MnFe4B2P in I4/mcm, Fe and Mn on each other's sites, charge: 0
functional: r²SCAN
energy to exchange two nearby atoms: -0.15 eV

TeO2 (110) in Pmc2_1, top layer O, then TeO, from the bulk band edges
functional: HSE
ionization potential: 7.77 eV

Ge, interstitial Au diffusion, diamond-cubic, singly positive
functional: RPA+ on HSE06's orbitals
remark: The program warned of gap_may_close
migration barrier (in all three dimensions): 0.18 eV

A-site-ordered perovskite Fe4Cu3LaO12
functional: r2SCAN+U
energy above hull: 0.0 meV/atom
density: 6.04 g/cm³

K2Y4Cu4Se9 in C2/m, (20-1) surface, ending in K over half a plane of Se, Se, Cu and YCu, from the bulk band edges
functional: r²SCAN
electron affinity: 2.18 eV

HfO2 in Pca21, Al on Hf's site
functional: HSE
remark: the host may rearrange around Al_Hf(+1); shallow levels aren't counted
highest stable charge: 1 e

Ga2Ir2La (001) in I4/mmm, top layer a half layer of La, then Ga
functional: r²SCAN
surface energy: 1.26 J/m²

Cu2AgPS4 in I-42m, S self-interstitial (S_i)
functional: DD-RSH-CAM
transition level above valence band (+1/0): 0.79 eV
transition level below conduction band (+1/0): 2.15 eV
transition level above valence band (0/-2): 2.50 eV
transition level below conduction band (0/-2): 0.44 eV